WTaN2(11-20) surface (space group P3m1, No. 156), 4.5 Å film
functional: SevenNet-l3i5 (machine-learned potential)
γ_surf: 1.08 J/m²

Hf3Ge2(100) surface (space group P4/mbm, No. 127), 3.6 Å film
functional: DFT-PBEsol
γ_surf: 2.40 J/m²

ε-tantalum(III) nitride(10-10) surface (space group P-62m, No. 189), 7.6 Å film
functional: PET-MAD-S 1.6 (machine-learned potential)
γ_surf: 2.87 J/m²

InAlO3 (space group Cc), (010) surface, 12.3 Å film
functional: SevenNet-0 (machine-learned potential)
γ_surf: 1.15 J/m²

Al2Ru4NbTi(10-10) surface (space group R-3m, No. 166), 6.2 Å film
functional: DFT-PBEsol
γ_surf: 3.01 J/m²

Mo6C5(110) surface (space group C2/m, No. 12), 4.4 Å film
functional: DFT (LDA)
remark: doubtful: it includes the strain energy of another functional's geometry
γ_surf: 2.80 J/m²

Ga2PSb(11-20) surface (space group P3m1, No. 156), 4.1 Å film
functional: DFT-PBEsol
γ_surf: 0.44 J/m²

Na2MgSn (space group P63/mmc), (10-10) surface, 8.7 Å film
functional: PET-OMAD-S (machine-learned potential)
γ_surf: 0.70 J/m²

MoWSi4(100) surface (space group C2/m, No. 12), 3.9 Å film
functional: PET-OMAD-S (machine-learned potential)
γ_surf: 2.44 J/m²

In3PAs2(11-20) surface (space group P3m1, No. 156), 6.5 Å film
functional: PET-MAD-S 1.6 (machine-learned potential)
γ_surf: 0.66 J/m²

VScSr2O6(100) surface (space group I4/m, No. 87), 8.3 Å film
functional: DFT-PBEsol
γ_surf: 0.98 J/m²

ilmenite magnesium metastannate(0001) surface, 13.9 Å film
functional: SevenNet-l3i5 (machine-learned potential)
γ_surf: 0.84 J/m²

HfSnO4(110) surface (space group I4_1md, No. 109), 4.8 Å film
functional: DFT-r2SCAN
γ_surf: 1.49 J/m²

sodium nitrite(100) surface (space group Imm2, No. 44), 5.3 Å film
functional: DFT-PBEsol
γ_surf: 0.20 J/m²

Bi5AlGa4(100) surface (space group Imm2, No. 44), 4.5 Å film
functional: DFT-PBEsol
γ_surf: 0.36 J/m²

W3VGe2Si6(100) surface (space group C2/m, No. 12), 3.9 Å film
functional: DFT-PBE
remark: doubtful: it includes the strain energy of another functional's geometry
γ_surf: 1.90 J/m²

vanadium(IV) oxide(R), (100) face, 6.9 Å film
functional: DFT-PBE
γ_surf: 0.54 J/m²

BeNaAs(11-20) surface (space group P6_3/mmc, No. 194), 5.7 Å film
functional: BLYP
γ_surf: 0.64 J/m²

sodium iodide(110) surface (space group Fm-3m, No. 225), 11.3 Å film
functional: PW91
remark: doubtful: it includes the strain energy of another functional's geometry
γ_surf: 0.19 J/m²

MoW2(001) surface (space group Fmmm, No. 69), 6.7 Å film
functional: DFT-PBEsol
γ_surf: 3.62 J/m²

CaSrH4(100) surface (space group Pmn2_1, No. 31), 9.3 Å film
functional: DFT-PBE
γ_surf: 0.55 J/m²

corundum-type In2O3 (space group R-3c), (0001) surface, 4.9 Å film
functional: PBEsol+D3(BJ)
remark: doubtful: it includes the strain energy of another functional's geometry
γ_surf: 1.64 J/m²

Sr3As4(010) surface (space group Fdd2, No. 43), 8.9 Å film
functional: PET-OMat-S (machine-learned potential)
γ_surf: 0.44 J/m²

TiZrN(100) surface (space group Pmn2_1, No. 31), 6.4 Å film
functional: DFT-PBE
γ_surf: 2.21 J/m²